Simulation summary

We ran transition-state theory on RPBE with r²SCAN+rVV10's prefactor on a single In adatom at an A step (with a square microfacet) of Re(0001) (remark: the same calculation in r2SCAN+rVV10 missed its lab check on barriers) and found that its rate per path of descending the step by a hop (25 °C) is 1.5e+10 s⁻¹ and its rate per path of descending the step by a hop (100 °C) is 3.4e+10 s⁻¹.

We ran transition-state theory on RPBE with r²SCAN+rVV10's prefactor on a single Fe adatom at a close-packed step on the Mo(110) surface (remark: the same calculation in r2SCAN+rVV10 missed its lab check on barriers) and found that its rate per path of descending the step by a hop (25 °C) is 0.012 s⁻¹, its rate per path of descending the step by a hop (100 °C) is 9.4 s⁻¹, its rate per path of descending the step by a hop (250 °C) is 19000 s⁻¹ and its rate per path of descending the step by a hop (400 °C) is 1.3e+06 s⁻¹.

We ran transition-state theory on PBEsol with r²SCAN+rVV10's prefactor on one Cr adatom at the triangular-microfaceted B step of the Ir(111) surface (remark: the same calculation in r2SCAN+rVV10 missed its lab check on barriers) and found that its rate per path of descending the step by a hop (25 °C) is 4.9e+06 s⁻¹, its rate per path of descending the step by a hop (100 °C) is 6.7e+07 s⁻¹, its rate per path of descending the step by a hop (250 °C) is 1.3e+09 s⁻¹ and its rate per path of descending the step by a hop (400 °C) is 6.8e+09 s⁻¹.